Calculated properties

We ran r2SCAN+rVV10 on C13H8Br2O (Ccc2) and found that its energy above the convex hull is 218 meV atom⁻¹, its E_coh is 5.23 eV per atom and its density is 2.03 g/cc.

When TiNbO4 (P21/c) is calculated with r2SCAN+U, the average partial charge on titanium by Bader partitioning is 2.12 e, the average partial charge on niobium by Bader partitioning is 2.90 e and the average partial charge on oxygen by Bader partitioning is -1.26 e.